DFT results

PdAg5 (Cmmm) by r2SCAN+SOC -> mean density of states in a window of roughly ±0.2 eV centred on EF 0.251 states/eV per atom
Cu2SnTe3 (Imm2), Pb substitutional on Cu, substitution level 1/10 by DFT (r2SCAN) -> a 4.500 Å, b-axis length 13.04 Å, lattice parameter c 6.090 Å, relative change in volume per atom 3.758 %
Sr5InAl8 (R-3m) by r2SCAN+D3(BJ) -> mean density of states in a window of roughly ±0.4 eV centred on EF 0.420 states/eV per atom
HfPt2Se4TeS (P1) by rev-vdW-DF2 -> volume per atom 23.2 Å^3/atom
ScTiIr (Pnma) by HSE12s -> theoretical band gap Eg 0.00 eV
MnAl (Pm-3m), Ta substitutional on Al, substitution level 1/16 by optB88-vdW -> mean density of states in a window of roughly ±0.4 eV centred on EF 1.102 states/eV per atom, spin polarisation of the electronic states near the Fermi level -60.77 %, largest on-site spin moment 2.081 μ_B
Rh4Cu (R-3m), (10-11)-oriented surface, 6.9 Å thick film by hybrid DFT (HSE06) -> workfunction 4.49 eV
La5YSb6 (C2/m), (010) surface, 6.8 Å film by r2SCAN+SOC (remark: doubtful) -> mean density of states in a window of roughly ±0.2 eV centred on EF 0.454 states/eV per atom
Zr2Co2Cu (P4/mbm), (101)-oriented surface, 12.2 Å thick film by vdW-DF2 -> workfunction 3.89 eV
TaWSe4 (P-6m2), Sb substitutional on W, substitution level 1/4 by DFT (LDA) (remark: doubtful: it includes the strain energy of another functional's geometry) -> substitution energy 3.80 eV
WSnS3Se (Pmm2), Ga substituting for Sn (next to 6 S), 25% Ga by rVV10 -> mean density of states in a window of roughly ±0.4 eV centred on EF 0.381 states/eV per atom
Sc4ZrZn (P4/mmm), Ag substitutional on Zn, substitution level 1/4 by r2SCAN+SOC -> substitution energy 0.46 eV
IrCoNi2Al4 (R-3m), Pd substitutional on Ir, substitution level 1/4 by r2SCAN+rVV10 (remark: doubtful: it includes the strain energy of another functional's geometry) -> substitution energy 0.38 eV
NbReSe4 (Pm) by rVV10 -> volume per atom 21.6 Å^3/atom
YHfNi2Al4 (Amm2), neutral Al on the Hf site, 32-atom host supercell by DFT (r2SCAN) -> mean density of states in a window of roughly ±0.4 eV centred on EF 0.332 states/eV per atom
NiAs-type MgTe (P6_3/mmc) by WC -> Hill-averaged shear modulus GH 23.95 GPa, modulus of elasticity (Hill average) 61.92 GPa, c11 80.28 GPa, c12 37.70 GPa, c13 28.43 GPa, c33 98.20 GPa